Computed values

| Formula | Theory | Remark | Result |
|---|---|---|---|
| C-terminated tungsten carbide-structured WC(0001) with an Al(111) overlayer | r2SCAN+rVV10 | - | interface spacing 1.32 Å |
| Sm on AlGaSb2(110) | r2SCAN with HSE06 band edges | this method failed a lab check: a barrier's change between two contacts on one III–V crystal; this method failed a lab check: a barrier's change between two nitrides or other such compounds on Si or Ge; 4f levels left out | barrier height Φ_Bn 0.20 eV; barrier height Φ_Bp 0.64 eV |
| trigonal SrMg2N2(10-11) grown on tetragonal AgYTe2(001) | r2SCAN+rVV10 | - | interface separation energy 0.65 J/m^2; closest atomic contact across the interface 2.12 Å; interface dipole potential -1.28 eV |
| CoSi/CdTe(110) interface | DFT-r2SCAN | - | interfacial energy σ 1.78 J/m^2 |
| monoclinic Cu6Sn5(001) grown on cubic AlSb(110) | r2SCAN+rVV10 | this method failed a lab check: work of separation | interface separation energy 1.22 J/m^2 |
| orthorhombic Sb2Se3(101) grown on monoclinic ZnAs2(100) | r2SCAN+rVV10 | - | interface separation energy 0.43 J/m^2; closest atomic contact across the interface 2.49 Å; interface dipole potential 0.25 eV |
| LaScO3/PbTi0.5Zr0.5O3 (substrate: KTaO3(001)) | a dielectric-dependent hybrid+SOC | - | valence band offset of LaScO3 with respect to PbTi0.5Zr0.5O3 -0.924 eV; calculated bandgap of LaScO3 6.200 eV; calculated bandgap of PbTi0.5Zr0.5O3 3.133 eV |
| P-4m2 InGaP2(100) [zincblende (110)] on I-42d AgInS2(110) | DFT-HSE06 | not checked against measurements | valence band offset of InGaP2 with respect to AgInS2 0.51 eV; conduction band offset of InGaP2 with respect to AgInS2 0.85 eV |
| cubic ZnSe(100) grown on orthorhombic SrBi2Ta2O9(100) | r2SCAN+rVV10 | - | closest atomic contact across the interface 1.99 Å; interface dipole potential 0.96 eV |
| tetragonal Hg2GeSe4(001) covered by orthorhombic SrRuO3(010) | r2SCAN+rVV10 with HSE06 band edges | this method failed a lab check: a barrier's change between two metals on one substrate | barrier height Φ_Bn -0.05 eV; barrier height Φ_Bp 1.17 eV |
| Hg0.1875Zn0.8125S0.8125Te0.1875/Ge (substrate: Ge(110)) | HSE06+SOC | this method failed a lab check: barrier for electrons | conduction band offset of Ge with respect to Hg0.1875Zn0.8125S0.8125Te0.1875 0.161 eV |
| tetragonal CdZnTe2(112) [zincblende (110)] on tetragonal InGaSb2(100) [zincblende (110)], lattice match 4 | DFT-HSE06 | not checked against measurements | valence band offset of CdZnTe2 with respect to InGaSb2 -0.77 eV; conduction band offset of CdZnTe2 with respect to InGaSb2 0.65 eV |